crystal  symmetry  system  functional  remark  result
Ti2Si3C5  I-4m2  Hf substituting for Ti, 1 in 10  GGA-PBEsol  doubtful: the cell isn't fully relaxed  computed E<sub>LUMO</sub> − E<sub>HOMO</sub> 0.159 eV
InGaAlP<sub>3</sub>  Pm  Ge<sub>Ga</sub> center (site 1 of 2), site fraction 1/4  HSE  -  computed E<sub>LUMO</sub> − E<sub>HOMO</sub> 0.000 eV
Cd<sub>4</sub>Zn<sub>2</sub>SeTe<sub>5</sub>  P1  Ga<sub>Cd</sub> center (site 3 of 4), site fraction 1/8  DD-r2SCANH  -  computed E<sub>LUMO</sub> − E<sub>HOMO</sub> 0.000 eV
In<sub>5</sub>AlP<sub>2</sub>As<sub>4</sub>  P3m1  Te<sub>P</sub> center (next to 3 Al and 1 In), site fraction 1/8  GGA-PBEsol  -  computed E<sub>LUMO</sub> − E<sub>HOMO</sub> 0.000 eV
Mg7CoGe6O21  P-1  close pair  HSE  -  computed E<sub>LUMO</sub> − E<sub>HOMO</sub> 3.216 eV; total magnetic moment per cell 2 Bohr magnetons; maximum site-projected spin moment 0.959 Bohr magnetons
InGa<sub>4</sub>AlSb<sub>6</sub>  P2  In<sub>i</sub>[0] center, supercell size: 24 atoms  r2SCAN+rVV10  -  computed E<sub>LUMO</sub> − E<sub>HOMO</sub> 0.000 eV
ScPoBr  Pmmn  neutral Po-on-Sc antisite, 24-atom cell  optB88-vdW  -  computed E<sub>LUMO</sub> − E<sub>HOMO</sub> 0.000 eV
MoSCl3  P-1  As substituting for S, 1 in 8  HSE06+D3(BJ)  -  computed E<sub>LUMO</sub> − E<sub>HOMO</sub> 1.502 eV; total magnetic moment per cell 7 Bohr magnetons; maximum site-projected spin moment 1.082 Bohr magnetons